Calculated properties

crystal; space group; case; functional; remark; result
MgZnO2; Pmc21; Na on Mg's site, an ordered alloy; DD-RSH-CAM; -; "d_min(Na–O), q = +1 2.12 Å; displacement of Na from the lattice site in charge state +1 0.05 Å; d_min(Na–O), q = 0 2.14 Å; displacement of Na from the lattice site in charge state 0 0.07 Å; d_min(Na–O), q = -1 2.18 Å; displacement of Na from the lattice site in charge state -1 0.02 Å"
ferroelectric LiTaO3; R3c; Na on Ta's site; DFT-r2SCAN; this charge state isn't settled; "d_min(Na–O), q = +1 2.03 Å; displacement of Na from the lattice site in charge state +1 0.49 Å"